formula, symmetry, theory, theoretical band gap [eV], measured
ordered Li₃Sb₀.₄As₀.₆, No. 194, r²SCANh, 1.15, -
CsRb2BiF6, R3, hybrid DFT (HSE06), 6.22, -
Ca₅Pd₃Sb₂, No. 166, r²SCAN+rVV10, 0.00, -
CoNaS₂, No. 166, DFT (r2SCAN), 1.23, -
wurtzite aluminium nitride, No. 186, HSEsol, 5.68, "band gap = 6.2 eV (wurtzite, 300 K, direct)"
Lu₂O₅Os, No. 12, DFT (r2SCAN), 0.00, -
GeMo2Si3N8, P3m1, hybrid DFT (HSE06), 1.74, -
CoGe₂O₆Rb, No. 162, hybrid DFT (HSE06), 4.97, -
CaH₈HfNa₂, No. 82, hybrid DFT (HSE06), 3.50, -
GaInPt, No. 129, DFT (r2SCAN), 0.00, -
CdNa₂S₂, No. 72, r²SCAN+rVV10, 2.24, -
InLi₂PS₄, No. 121, DFT (r2SCAN), 1.71, -